DFT results

Formula & Symmetry & Theory & Remark & Alloy formation energy referenced to the Im-3m phases of molybdenum and tantalum [meV per atom] \\
\hline
cubic TaMo intermetallic & Pm-3m & DFT-PBEsol & doubtful: it includes the strain energy of another functional's geometry & -191.5 \\